{"formula": "α-PbO2-type TiO2", "case": "biaxial ε_∥ = +1%, (100) plane", "xc": "LDA", "longest distance from O to its first shell of neighbours [Å]": 2.060, "strain normal to the (100) plane [%]": -1.112}
{"formula": "GeSiO4", "sg": "Cmmm, No. 65", "case": "+1.5% strain applied along the [100] axis", "xc": "PBE", "longest distance from O to its first shell of neighbours [Å]": 1.964, "mean transverse strain [%]": -0.161}
{"formula": "SiO2", "sg": "P1, No. 1", "case": "biaxial ε_∥ = +2%, (001) plane", "xc": "PBEsol", "longest distance from O to its first shell of neighbours [Å]": 1.650, "strain normal to the (001) plane [%]": -1.962}